With a dielectric-dependent hybrid with spin–orbit coupling, we obtain for β-Al0.5Ga1.5O3/β-Al1.5In0.25Ga0.25O3 on β-AlGaO3(−201) a conduction band offset of β-Al$_{1.5}$In$_{0.25}$Ga$_{0.25}$O$_3$ with respect to β-Al$_{0.5}$Ga$_{1.5}$O$_3$ of 0.648 eV, a calculated band gap of β-Al$_{0.5}$Ga$_{1.5}$O$_3$ of 5.65 eV and a calculated band gap of β-Al$_{1.5}$In$_{0.25}$Ga$_{0.25}$O$_3$ of 6.39 eV.

Calculations on Fm-3m CaO(100) on R-3m YOF(0001) with r2SCAN+rVV10 yield an ideal work of separation of 0.635 J/m2, a shortest interatomic distance across the interface of 2.31 Å and an interface dipole Δ of -0.813 eV.